Simulation summary

LAK with a full core hole on r2SCAN geometries predicts that an O atom (neighbours Zn at 2.13 Å (which has 4 O), In at 2.16 Å (5 O), In at 2.16 Å (4 O), In at 2.28 Å (5 O); 2.83 Å from the defect) at an O vacancy (charge +2; the missing O was bonded to 3 In; nearest metals In at 2.2 Å, In at 2.3 Å, In at 2.4 Å, Zn at 2.8 Å and Ga at 3.4 Å) in amorphous InGaZnO4 (cooled at 3 K/ps) (1 eV broadening, energy scale calibrated to ZnO's measured peak) (remark: not checked against measurements; a learned potential made the glass; includes a lasting rearrangement of the glass) has an absolute height of the 1st of 2 peaks in the oxygen K-edge absorption spectrum of 1.06 Mb and an O K-edge XANES peak height (absolute cross section, 2nd of 2 peaks) of 0.89 Mb.
LAK with a full core hole on r2SCAN geometries gives an O atom (neighbours Ga at 1.92 Å (which has 4 O), Ga at 1.99 Å (4 O), Ga at 2.07 Å (5 O), Zn at 2.16 Å (4 O)) in amorphous phase of In-Ga-Zn-O with 1:3:2 cation stoichiometry (non-defective cell, melt-quench realization 5, spectrum broadened by 1 eV, photon energies calibrated using the experimental ZnO peak) (remark: not checked against measurements; a learned potential made the glass) an absolute height of the 1st of 2 peaks in the oxygen K-edge absorption spectrum of 1.35 Mb and an O K-edge XANES peak height (absolute cross section, 2nd of 2 peaks) of 1.04 Mb.
LAK with a full core hole on r2SCAN geometries gives an O atom (neighbours Ga at 1.91 Å (which has 4 O), In at 2.16 Å (6 O), In at 2.19 Å (6 O), In at 2.30 Å (6 O)) in amorphous phase of In-Ga-Zn-O with 2:1:3 cation stoichiometry (non-defective cell, melt-quench realization 6, spectrum broadened by 1 eV, photon energies calibrated using the experimental ZnO peak) (remark: not checked against measurements; a learned potential made the glass) an absolute height of the 1st of 2 peaks in the oxygen K-edge absorption spectrum of 0.82 Mb and an O K-edge XANES peak height (absolute cross section, 2nd of 2 peaks) of 0.96 Mb.
LAK with a full core hole on r2SCAN geometries gives an O atom (neighbours Zn at 2.00 Å (which has 4 O), Zn at 2.01 Å (4 O), Zn at 2.03 Å (4 O), Zn at 2.07 Å (4 O)) in amorphous GaZnO_x (Ga/Zn = 1/5) (non-defective cell, melt-quench realization 1, spectrum broadened by 1 eV, photon energies calibrated using the experimental ZnO peak) (remark: not checked against measurements; a learned potential made the glass) an absolute height of the 1st of 2 peaks in the oxygen K-edge absorption spectrum of 1.20 Mb and an O K-edge XANES peak height (absolute cross section, 2nd of 2 peaks) of 0.69 Mb.